Calculated properties

At the GGA-PBEsol level, wurtzite Al0.75Sc0.25N with La on 16.7% of the cation sites ((0001) film at +3% biaxial strain, one quasi-random Al28Sc12La8N48 cell) (remark: the same calculation in r2SCAN+rVV10 missed its lab check) shows an ordinary component of the high-frequency dielectric tensor, E ⊥ c of 6.28 and an electronic dielectric constant along [0001] of 6.51.
According to r2SCAN+rVV10, layer-ordered wurtzite AlN with La on 8.33% of cation sites, all in every second (0001) cation layer (stress-free, Al44La4N48 cell) (remark: this method missed its lab check) has an ordinary component of the high-frequency dielectric tensor, E ⊥ c of 4.69 and an electronic dielectric constant along [0001] of 4.77.